Computed values

Within r²SCAN+U, BaSr2Y2Cu2PtO10 (Cm, monoclinic) is found to have a minimum optical phonon frequency at q = 0 of 59 cm⁻¹.
Within r²SCAN+rVV10, CuInGeSe4 (I-4, tetragonal) is found to have a minimum optical phonon frequency at q = 0 of 65 cm⁻¹ and a highest phonon frequency of 281.9 cm⁻¹.
Within r²SCAN+rVV10, scheelite-type CaZnF4 is found to have a minimum optical phonon frequency at q = 0 of 77 cm⁻¹ and a highest zone-centre vibrational frequency including the LO shift of 528 cm⁻¹.
Ca6CdMnO8 (P4/mmm, tetragonal) was studied in r²SCAN+U, where its minimum optical phonon frequency at q = 0 equals -23 cm⁻¹ and its ω_max(Γ) without LO-TO splitting equals 489 cm⁻¹.
wurtzite MgTe (P63mc) was studied in r²SCAN+rVV10, where its minimum optical phonon frequency at q = 0 equals 40 cm⁻¹, its highest zone-centre vibrational frequency including the LO shift equals 291 cm⁻¹ and its average frequency of the IR-active modes equals 241 cm⁻¹.
Within r²SCAN+rVV10, SiTe (silicon monotelluride) (Cmc2_1, orthorhombic) is found to have a minimum optical phonon frequency at q = 0 of 58 cm⁻¹ and a highest zone-centre vibrational frequency including the LO shift of 510 cm⁻¹.
SrLaMnNbO6 (Pc) was studied in r²SCAN, where its minimum optical phonon frequency at q = 0 equals 82 cm⁻¹.
langasite-type Sr3Fe3TaSi2O14 was studied in r²SCAN+U, where its minimum optical phonon frequency at q = 0 equals 48 cm⁻¹.